Simulation summary

Compound; Space group; Case; Method; Remark; Result
one rhenium atom on an unsupported 1T-PtS₂ monolayer with two sulfur vacancies, one on each side, at the closest possible distance; -; -; HSE06+rVV10 on r2SCAN+rVV10 geometries; "not checked against measurements; may not be converged; the empty opening is metastable; a trap on the path costs more to leave"; barrier to pass through the sheet from where it lands 0.80 eV
C2 Si1 Ti3; P6₃/mmc, no. 194; Oᵢ migration, at the energy minimum O displaces one C atom and sits on its lattice site; r2SCAN+rVV10 on rescaled r2SCAN geometries; "not checked against measurements; the lowest interstitial has a host atom off its site, which may take a high barrier to reach; reaching this path from the most stable site may cost more"; "migration barrier for diffusion in three dimensions (without zero-point energy) 5.29 eV; migration barrier for diffusion in three dimensions (with zero-point energy from r2SCAN) 5.29 eV"
amorphous indium-gallium oxide (2:1 In:Ga); -; Ga atom (bonded to 4 O at 1.81 to 1.87 Å), quenched sample no. 6, free of defects; LAK on r2SCAN geometries; "such values missed their lab check; a learned potential made the glass"; quadrupole coupling C_Q of ⁷¹Ga 15.1 MHz
bare Si(100)-p(2×2) surface with asymmetric dimers; -; one impact of a neutral 50 eV Kr atom, launched straight down at a 0 K slab, toward a spot 0.1 Å from the highest Si atom, on a line 0.10 Å from a top Si and 1.82 Å from another Si 1.4 Å below the top; r2SCAN molecular dynamics; one trajectory, not a mean; "closest approach of the projectile to any Si atom 1.59 Å; greatest recoil energy of any of the slab's Si atoms 30.85 eV"
amorphous TiSi2O6; -; one NO molecule, at one cell's bottleneck, in a ring of 3 Ti, 3 Si and 6 O atoms, centred 2.16 Å from the nearest atom of the undisturbed glass, closest contact N to O 2.32 Å, at the transition state; r2SCAN+rVV10; "a learned potential made the glass; the search can miss sites where the gas takes an electron or reacts"; "harmonic wavenumber of the guest with the glass held still (highest mode) 1930 cm-1; harmonic wavenumber of the guest with the glass held still (2nd highest mode) 300 cm-1; harmonic wavenumber of the guest with the glass held still (3rd highest mode) 250 cm-1; harmonic wavenumber of the guest with the glass held still (4th highest mode) 240 cm-1; harmonic wavenumber of the guest with the glass held still (5th highest mode) 180 cm-1"
oxygen vacancy (V_O) close to the interface between amorphous Al₂O₃ and amorphous SiO₂; -; 0.5 Å into the amorphous SiO2 from interface 1, total charge 0, reaction: the O vacancy + H2 → 2 H on its cations; r2SCAN; "one path at one site in one model; not checked against measurements"; "energy of the initial state relative to the neutral site alone and H2 in the gas -0.03 eV; energy of the transition state relative to the neutral site alone and H2 in the gas 2.36 eV; energy of the final state relative to the neutral site alone and H2 in the gas -0.38 eV"
(CH3)3CNH2 adsorbed on Ru(0001) precovered with 1.9 (Cp) per nm²; -; 1.59 nm² cell; rev-vdW-DF2; this method missed its lab check on clean surfaces; adsorption energy (negative if bound) -1.06 eV
In₂O₃ in the amorphous phase; -; O atom (neighbours In at 2.10 Å (which has 5 O), In at 2.20 Å (5 O), In at 2.22 Å (6 O), In at 2.23 Å (6 O)), pristine, quenched model 7, 1 eV broadening, energies calibrated against the measured ZnO peak; LAK with a full core hole on r2SCAN geometries; "such values missed their lab check; a learned potential made the glass"; "onset of the O K-edge absorption (where the cross-section reaches 0.25 Mb) 531.46 eV; centroid of the O K-edge absorption (over 528 to 548 eV) 538.35 eV; peak energy of the O K-edge absorption (1st of 4 peaks) 533.2 eV; peak energy of the O K-edge absorption (2nd of 4 peaks) 537.0 eV; peak energy of the O K-edge absorption (3rd of 4 peaks) 540.8 eV; peak energy of the O K-edge absorption (4th of 4 peaks) 543.1 eV"
amorphous In-Ga oxide (In:Ga = 1:1); -; "O atom (bonded to 1 In and 2 Ga; 3.25 Å from the defect) at an O vacancy holding one H (charge +1; as H on metal; the missing O was bonded to 2 In and 1 Ga; nearest metals Ga at 1.7 Å, In at 2.2 Å, In at 2.3 Å, In at 3.6 Å and In at 3.7 Å)"; r2SCAN; "not checked against measurements; a learned potential made the glass; without the cell's charged background, about 0.2 eV higher per unit of positive charge; with the core hole its sign may differ"; "initial-state O 1s binding-energy shift (relative to its element's mean in the defect-free film) 0.38 eV; initial-state O 1s binding-energy shift (relative to the same atom without the defect) 0.03 eV"
transition state in the aqueous cleavage of the Hf-O bond of Hf(OSiH3)2(OH)-OSiH3 (a cluster model of a silicate of Hf) by OH⁻; -; "3 further explicit waters, etchant at 1 mol/L, hydrolysis; at this point: Hf-O breaks"; B3LYP-D4/C-PCM; -; "Hf-O distance (bond to the leaving group) 3.377 Å; magnitude of the imaginary frequency 40 cm-1"
TaSi2; P6222; interstitial O, another low site, O next to 2 Si and 2 Ta, 1.40 Å from the nearest ideal Si site; RPBE on rescaled r2SCAN geometries; not checked against measurements; "relative energy (above r2SCAN's most stable site, which has O next to 2 Si; without zero-point energy) 0.07 eV"
shorted HfO₂ FeCAP (Pca21 phase, (001) orientation) with RuAl(110) on both sides; -; 8 cation planes thick, CsCl-type RuAl strained to fit the film, abrupt single-domain model, polarization counted from cubic fluorite, polarized from bottom to top, with one O moved from the film's outermost layer into the electrode at the top interface, one per 79 Å², neutral cell, planes counted from the interface that the polarization points away from; r2SCAN+rVV10; not checked against measurements; "defect-induced band shift relative to the Fermi level in cation plane 7 -0.29 eV; defect-induced band shift relative to the Fermi level in cation plane 8 -0.23 eV"
fluorinated α-phase Al₂O₃(0001) with 15.3 F per square nanometre; -; ligand transfer F* + Si(CH3)3(OCH3) → OCH3* + SiF(CH3)3, which hands OCH3 to a top Al atom (originally bonded to 3 O and 3 F), periodic surface cell, 1.37 nm² in area; ωB97M-V//r2SCAN+rVV10; "r2SCAN+rVV10 missed its lab check on barriers; a surface atom is also pulled from its site; the product has a lower form"; overall barrier (largest rise from any state to a later one, desorption included) 2.89 eV
gaseous SbMe2(NHMe); -; name: dimethyl(methylamido)antimony; binary-encounter-Bethe (BEB) theory on Hartree-Fock orbitals with an ωB97M-V threshold; this method missed its lab check; peak total electron-impact ionization cross section 16.0 Å²
Al(CH₃)₂Cl + PH₃ → Al(CH₃)₂(PH₂) + HCl (gas-phase protonolysis); -; -; ωB97X-D3(BJ); -; "Al-Cl distance (reacting bond in the first reactant) 2.11 Å; Al-Cl Mayer bond order (reacting bond in the first reactant) 1.14; Hirshfeld charge on the Al in the first reactant 0.58 e; H-P distance (reacting bond in the second reactant) 1.42 Å; H-P Mayer bond order (reacting bond in the second reactant) 0.98"
L1₂ Al₃Sc Σ3 (112)[1-10] symmetric tilt grain boundary with Co replacing Sc; -; solute concentration per unit boundary area: 1.22 nm⁻²; r2SCAN + Landauer transport; "this method missed its lab check on pure metals' clean boundaries; what a magnetic solute adds depends strongly on the functional; the functionals differ on the solute's moment; may not be converged"; "specific resistance added to the clean boundary's 0.2 fΩ m²; specific resistance 1.98 fΩ m²; mean electron reflection probability 52.7 %; Landauer conductance per area 0.2659 ×10¹⁵ S/m²"